Calculated properties

| Formula | Case | Theory | Remark | Result |
|---|---|---|---|---|
| bulk GaSb (F-43m) in which Si substitutes for 6.25% of the Sb (N_Si = 1.1×10²¹ cm⁻³) | periodically repeated neutral impurities, r2SCAN+rVV10 lattice of the pure host | r²SCAN | not checked against measurements | change from spin-orbit coupling in the Fermi level's depth in the band (undoped host with as many holes in rigid bands) 0.197 eV |
| 1.56 at.% Zn-substituted Si (Fd-3m, impurity density 7.7×10²⁰ cm⁻³) | periodic neutral impurities, r2SCAN lattice of the undoped host | r²SCAN | not checked against measurements | change from spin-orbit coupling in the Fermi level's depth in the band (undoped host with as many holes in rigid bands) 0.015 eV |
| GaSb (F-43m) with Te on 1.56% of the Sb sites (2.7×10²⁰ cm⁻³) | periodic array of neutral dopants, at the undoped r2SCAN+rVV10 lattice | r²SCAN | not checked against measurements | change from spin-orbit coupling in the Fermi level's depth in the band (undoped host with as many electrons in rigid bands) -0.004 eV |
| ZnSe (space group F-43m) doped with 6.9×10²⁰ cm⁻³ Al occupying 3.12% of the Zn sublattice | periodic neutral impurities, r2SCAN lattice of the undoped host | r²SCAN | not checked against measurements | change from spin-orbit coupling in the Fermi level's depth in the band (undoped host with as many electrons in rigid bands) 0.002 eV |
| cubic ZnS (F-43m) doped with Br on 3.12% of the S sites (8.0×10²⁰ cm⁻³) | periodic neutral impurities, r2SCAN lattice of the undoped host | r²SCAN | not checked against measurements | change from spin-orbit coupling in the Fermi level's depth in the band (undoped host with as many electrons in rigid bands) -0.001 eV |
| InSb (space group F-43m) doped with 4.5×10²⁰ cm⁻³ C occupying 3.12% of the Sb sublattice | periodically repeated neutral impurities, r2SCAN+rVV10 lattice of the pure host | r²SCAN | not checked against measurements | change from spin-orbit coupling in the Fermi level's depth in the band (undoped host with as many holes in rigid bands) 0.161 eV |
| 3C-SiC (F-43m) with Se on 3.12% of the Si sites (1.5×10²¹ cm⁻³) | periodic array of neutral dopants, at the undoped r2SCAN lattice, site symmetry -43m | r²SCAN | not checked against measurements; another form is close in energy, and other methods may prefer it | change from spin-orbit coupling in the Fermi level's depth in the band (undoped host with as many electrons in rigid bands) 0.000 eV |
| GaSb (space group F-43m) doped with 5.5×10²⁰ cm⁻³ Zn occupying 3.12% of the Ga sublattice | periodically repeated neutral impurities, r2SCAN+rVV10 lattice of the pure host | r²SCAN | not checked against measurements | change from spin-orbit coupling in the Fermi level's depth in the band (undoped host with as many holes in rigid bands) 0.173 eV |
| cubic ZnS (F-43m) doped with Al on 3.12% of the Zn sites (8.0×10²⁰ cm⁻³) | periodic neutral impurities, r2SCAN lattice of the undoped host | r²SCAN | not checked against measurements | change from spin-orbit coupling in the Fermi level's depth in the band (undoped host with as many electrons in rigid bands) -0.001 eV |
| CdTe (space group F-43m) doped with 2.3×10²⁰ cm⁻³ N occupying 1.56% of the Te sublattice | periodically repeated neutral impurities, r2SCAN+rVV10 lattice of the pure host | r²SCAN | not checked against measurements | change from spin-orbit coupling in the Fermi level's depth in the band (undoped host with as many holes in rigid bands) 0.075 eV |
| Zn$_2$SnO$_4$ (P$_{4122}$) with Zr at 1.5×10²¹ cm⁻³ on 6.25% of Zn sites | periodic array of neutral dopants, site beside 6 O, at the undoped r2SCAN lattice, site symmetry 2 | r²SCAN | not checked against measurements; another form is close in energy, and other methods may prefer it | change from spin-orbit coupling in the Fermi level's depth in the band (undoped host with as many electrons in rigid bands) -0.001 eV |
| AlSb (F-43m) with Te on 3.12% of the Sb sites (5.4×10²⁰ cm⁻³) | periodic array of neutral dopants, at the undoped r2SCAN+rVV10 lattice | r²SCAN | not checked against measurements | change from spin-orbit coupling in the Fermi level's depth in the band (undoped host with as many electrons in rigid bands) -0.002 eV |